When cubic Ba4Au4BiSb3 (P-43m) is calculated with HSE06 hybrid DFT (remark: without LO-TO splitting), the ω_max(Γ) is 121 cm^-1. We ran HSE06 hybrid DFT on trigonal Ga2AlP2As (P-3m1) (P = 4.5 GPa) (remark: without LO-TO splitting) and found that its ω_max(Γ) is 315 cm^-1. When tetragonal ZrAuAl5 (P4/mmm) is calculated with HISS (remark: without LO-TO splitting), the ω_max(Γ) is 331 cm^-1. We ran HSE06 hybrid DFT on orthorhombic MgCd2Se3 (Cmc21) ((001)-plane biaxial strain: -2%) (remark: without LO-TO splitting) and found that its ω_max(Γ) is 288 cm^-1. We ran DFT (PBEsol) on monoclinic Au3CuAg2 (C2/m) (under uniaxial strain of +1.5% in the [010] direction) (remark: without LO-TO splitting) and found that its ω_max(Γ) is 180 cm^-1. We ran PET-OMAD-S (machine-learned potential) on tetragonal Y2ZnSb4 (P-4m2) (remark: without LO-TO splitting) and found that its ω_max(Γ) is 190 cm^-1. We ran HSE06 hybrid DFT on Mg4RhAg (P4/mmm) (remark: without LO-TO splitting) and found that its ω_max(Γ) is 338 cm^-1. When triclinic Cd2MgZn3S6 (P1) is calculated with DFT (PBEsol) (remark: without LO-TO splitting), the ω_max(Γ) is 364 cm^-1. When tetragonal Pt3Ni2Au (P4/mmm) is calculated with HISS (remark: doubtful; without LO-TO splitting), the ω_max(Γ) is 252 cm^-1. When orthorhombic SnGe4C (Imm2) (P = 3 GPa) is calculated with SevenNet-l3i5 (machine-learned potential) (remark: without LO-TO splitting), the ω_max(Γ) is 528 cm^-1. We ran MACE-MPA-0 (machine-learned potential) on monoclinic Hf2TiZrN4 (P2/m) (remark: without LO-TO splitting) and found that its ω_max(Γ) is 538 cm^-1. When GaAl3P3Sb (Cm) (at 4 GPa) is calculated with r2SCAN meta-GGA (remark: without LO-TO splitting), the ω_max(Γ) is 452 cm^-1. We ran r2SCAN meta-GGA on perovskite LaInO3 (-2.25% [100] uniaxial strain, lateral dimensions fixed) (remark: without LO-TO splitting) and found that its ω_max(Γ) is 641 cm^-1. We ran DFT (PBEsol) on tetragonal Ir2CdAl (P4/mmm) (at the lattice parameters of Ir2ZnAl) (remark: without LO-TO splitting) and found that its ω_max(Γ) is 409 cm^-1. We ran EAM (force field) on cubic ZrFe4Au (F-43m) (remark: without LO-TO splitting) and found that its ω_max(Γ) is 415 cm^-1. We ran WC on cubic TaCu3 (Pm-3m) (at the lattice parameters of VCu3) (remark: without LO-TO splitting) and found that its ω_max(Γ) is 231 cm^-1. We ran PET-OMat-S (machine-learned potential) on Ir5Au (P4/mmm) (remark: without LO-TO splitting) and found that its ω_max(Γ) is 190 cm^-1. We ran r²SCAN+rVV10 on trigonal Si2GeSSe5 (P3m1) (remark: without LO-TO splitting) and found that its ω_max(Γ) is 480 cm^-1. We ran DFT (PBEsol) on Zn2SnSiAs4 (I-42m) (-0.8% biaxial strain in the (001) plane) (remark: without LO-TO splitting) and found that its ω_max(Γ) is 407 cm^-1. When trigonal CaBi2O6 (P-31m) ((0001) in-plane biaxial strain of +1%, no out-of-plane cell relaxation) is calculated with BLYP+D3(BJ) (remark: doubtful: it relaxed to a cell whose proportions differ from the given one's by over 8%; without LO-TO splitting), the ω_max(Γ) is 518 cm^-1. When tetragonal Hf3C2N (I4/mmm) is calculated with r2SCAN meta-GGA (remark: without LO-TO splitting), the ω_max(Γ) is 635 cm^-1. When orthorhombic GaAlP2 (Pmn21) is calculated with r2SCAN meta-GGA (remark: without LO-TO splitting), the ω_max(Γ) is 440 cm^-1. When orthorhombic Pt3Cu2Ge (Cmmm) (at the lattice parameters of Ni3Cu2Ge) is calculated with MACE-MPA-0 (machine-learned potential) (remark: without LO-TO splitting), the ω_max(Γ) is 326 cm^-1. We ran HSE06 hybrid DFT on tetragonal Ti4HfRu (P4/mmm) (remark: without LO-TO splitting) and found that its ω_max(Γ) is 330 cm^-1. When HfPt2Se3Te3 (P3m1) is calculated with r²SCAN+D3(BJ) (remark: without LO-TO splitting), the ω_max(Γ) is 225 cm^-1. We ran AM05 on SrSiO3 (Pm-3m) (remark: without LO-TO splitting) and found that its ω_max(Γ) is 620 cm^-1. We ran PET-OMat-S (machine-learned potential) on tetragonal Co4Zn (I4/m) (P = 12 GPa) (remark: without LO-TO splitting) and found that its ω_max(Γ) is 292 cm^-1. We ran DFT (PBEsol) on AlGa2Ge (P4/mmm) (remark: without LO-TO splitting) and found that its ω_max(Γ) is 214 cm^-1. When tetragonal KRb4CuO2Se (P4/mmm) is calculated with DFT (PBEsol) (remark: without LO-TO splitting), the ω_max(Γ) is 626 cm^-1. We ran MACE-MPA-0 (machine-learned potential) on cubic Zr3TiO8 (P-43m) (remark: without LO-TO splitting) and found that its ω_max(Γ) is 707 cm^-1. When tetragonal HfPt2Cu (I4/mmm) is calculated with r2SCAN meta-GGA (remark: without LO-TO splitting), the ω_max(Γ) is 173 cm^-1. When monoclinic Sc2Se3 (P21/m) is calculated with r2SCAN meta-GGA (remark: without LO-TO splitting), the ω_max(Γ) is 311 cm^-1.